[HSE06-D3(BJ)//r²SCAN+rVV10] amorphous HfO2 with 6.7 OH per nm², tetrakis(dimethylamido)hafnium adsorbed on a full inhibitor layer of HCOOH (bound by HCOOH + OH* → CHO2* + H2O; 6.7 per nm²), 1.19 nm² cell (remark: not checked against measurements; one patch of a glass that a learned potential made): molecular adsorption energy (negative if bound) = -1.24 eV
[transition-state theory on rev-vdW-DF2//r²SCAN+rVV10] a-SiO2 slab with 4.1 surface OH per nm², reaction Ru(tmm)(CO)3 → Ru(tmm)(CO)2* + CO (Ru(tmm)(CO)3 = tricarbonyl(trimethylenemethane)ruthenium) at a full inhibitor layer of (dimethylamino)dimethyl(3,3,3-trifluoropropyl)silane (bound by SiMe2(C2H4CF3)(NMe2) + H* → SiC5H10F3* + C2H7N; 2.1 per nm²), less one molecule per cell,, 1.45 nm² cell, gas at 10 Pa (remark: not checked against measurements; one patch of a glass that a learned potential made; the slab has a lower form; with estimated vibrations): log10 of the net rate per site in s⁻¹, ignoring competing reactions (150 °C) = -17.3, log10 of the net rate per site in s⁻¹, ignoring competing reactions (250 °C) = -14.3, log10 of the net rate per site in s⁻¹, ignoring competing reactions (350 °C) = -12.3
[transition-state theory on r²SCAN+rVV10] bare TiN(100), reaction Mo(CO)6 → Mo(CO)5* + CO* at a full inhibitor layer of 1,3-dimethylimidazol-2-ylidene (bound by IMe → C5H7N2* + ½ H2; 3.4 per nm²), less one molecule per cell,, 1.78 nm² cell, gas at 10 Pa (remark: not checked against measurements; from a constrained structure, not a true saddle; with estimated vibrations): Arrhenius activation energy of the reaction from the adsorbed state (250 °C) = 0.73 eV, log10 of the prefactor of the reaction from the adsorbed state in s⁻¹ (250 °C) = 13.1, log10 of the rate constant of the reaction from the adsorbed state in s⁻¹ (250 °C) = 6.0, log10 of the reverse rate constant in s⁻¹ (250 °C) = 8.0, log10 of the forward rate per site in s⁻¹, ignoring the reverse reaction (250 °C) = 1.7
[transition-state theory on rev-vdW-DF2//r²SCAN+rVV10] bare Mo(110), reaction MoO2Cl2 → MoO2Cl* + Cl* at a full inhibitor layer of benzenethiol (bound by PhSH → C6H5S* + ½ H2; 2.0 per nm²), 1.54 nm² cell, gas at 10 Pa (remark: not checked against measurements; the inhibitors move aside, over an unknown barrier; with estimated vibrations): Arrhenius activation energy of the reaction from the adsorbed state (400 °C) = 0.44 eV, log10 of the rate constant of the reaction from the adsorbed state in s⁻¹ (400 °C) = 9.9, log10 of the reverse rate constant in s⁻¹ (400 °C) = 3.5, log10 of the reaction probability per collision (400 °C) = 0.0
[transition-state theory on optB88-vdW//r²SCAN+rVV10] (0001)-oriented Ru with a (2×2) superstructure of hcp-bound O (one O per four surface Ru atoms), bis(ethylcyclopentadienyl)ruthenium adsorbed on a full inhibitor layer of (dimethylamino)trimethylsilane (bound by SiMe3(NMe2) → SiC3H9* + C2H6N*; 1.1 per nm²), less one molecule per cell,, 1.76 nm² cell (remark: not checked against measurements; with estimated vibrations): Arrhenius activation energy of molecular desorption (250 °C) = 1.53 eV, log10 of the rate constant of molecular desorption in s⁻¹ (150 °C) = -1.0, log10 of the rate constant of molecular desorption in s⁻¹ (250 °C) = 2.5, log10 of the rate constant of molecular desorption in s⁻¹ (350 °C) = 4.9
[transition-state theory on HSE06-D3(BJ)//r²SCAN+rVV10] Si0.5Ge0.5(100) with OH on each dimer's Si and H on its Ge, on alternate sides of the row, RuO4 adsorbed, 1.22 nm² cell, gas at 10 Pa (remark: not checked against measurements; a lower, reacted state exists; an electron probably moves on adsorption; one random arrangement of the alloy): log10 of the equilibrium fractional coverage by the intact molecule, ignoring reactions (250 °C) = -5.7
[transition-state theory on r²SCAN+rVV10] bare copper(111), reaction [C4H9S]* + Ru(chd)(CO)3 → [C4H9S]Ru(chd)(CO)2* + CO (Ru(chd)(CO)3 = tricarbonyl(1,3-cyclohexadiene)ruthenium) at a full inhibitor layer of butanethiol (bound by BuSH → C4H9S* + ½ H2; 6.1 per nm²), 1.48 nm² cell, gas at 10 Pa (remark: not checked against measurements; from a constrained structure, not a true saddle; the final products' energy is unknown; with estimated vibrations): log10 of the net rate per site in s⁻¹, ignoring competing reactions (150 °C) = -86.0, log10 of the net rate per site in s⁻¹, ignoring competing reactions (250 °C) = -69.9, log10 of the net rate per site in s⁻¹, ignoring competing reactions (350 °C) = -58.9
[transition-state theory on r²SCAN+rVV10] bare tungsten(110), reaction [C4H9S]* + SiH2I2 → I* + [C4H9S]SiH2I* at a full inhibitor layer of butanethiol (bound by BuSH → C4H9S* + ½ H2; 6.1 per nm²), less one molecule per cell,, 1.48 nm² cell, gas at 10 Pa (remark: not checked against measurements; a product has no bond to the surface, and might desorb; from a constrained structure, not a true saddle; other bonds change too; the reference layer relaxed to a lower form; the top may be a constrained point on the way into the layer; with estimated vibrations): log10 of the reverse rate constant in s⁻¹ (400 °C) = -5.4
[rev-vdW-DF2//r²SCAN+rVV10] hydroxylated monoclinic ZrO2(-111), with 4.5 bridging OH per nm², carrying the product of O-H* + MoCp2H2 → O-MoH2(C5H5)* + CpH, reaction MoH2(C5H5)* + H2 → MoH3(C5H5)* + H* (with that H on an atom that held the fragment), 1.33 nm² cell (remark: not checked against measurements; a higher saddle may lie on the way; an unconfirmed saddle): activation barrier (from the adsorbed state) = 0.69 eV, transition-state energy (relative to the separated reactants) = 0.58 eV
[rev-vdW-DF2//r²SCAN+rVV10] Si(100)-(2×1):Cl with one Cl per dimer atom, reaction RuO4 → RuO3* + O* (opening one of the surface's Si-Si bonds, with one of its O inserted into a bond of the surface), 1.18 nm² cell (remark: r2SCAN+rVV10 missed its lab check on barriers; a higher saddle may lie on the way; a structure isn't fully relaxed): transition-state energy (relative to the separated reactants) = -2.97 eV
[transition-state theory on optB88-vdW//r²SCAN+rVV10] copper native-oxide model Cu2O(100) (5.6 bridging OH nm⁻²) with the O-MoOCl3* formed by O-H* + MoOCl4 → O-MoOCl3* + HCl, reaction MoOCl3* + H2 → MoHOCl2* + HCl, 1.43 nm² cell, gas at 10 Pa (remark: not checked against measurements; the precursor's own reaction is doubtful): Arrhenius activation energy of the reaction from the adsorbed state (250 °C) = 1.03 eV, log10 of the rate constant of the reaction from the adsorbed state in s⁻¹ (250 °C) = -0.2, log10 of the reverse rate constant in s⁻¹ (250 °C) = 11.9, Arrhenius activation energy of desorption of the gaseous product (250 °C) = 0.30 eV, log10 of the rate constant of desorption of the gaseous product in s⁻¹ (250 °C) = 11.9, log10 of the reaction probability per collision (250 °C) = -12.5
[transition-state theory on rev-vdW-DF2//r²SCAN+rVV10] β-Si3N4(0001) with 6.0 OH and 6.0 NH per nm², carrying the product of O-H* + RuCpEt(CO)2 → O-Ru(C5H5)(CO)2* + C2H6, reaction Ru(C5H5)(CO)2* + H2 → RuH(C5H5)(CO)2* + H* (with that H on an atom that held the fragment), 1.50 nm² cell, gas at 10 Pa (remark: not checked against measurements; the slab has a lower form): Arrhenius activation energy of the reaction from the adsorbed state (250 °C) = 1.42 eV, log10 of the rate constant of the reaction from the adsorbed state in s⁻¹ (250 °C) = -2.2, log10 of the reaction probability per collision (250 °C) = -15.2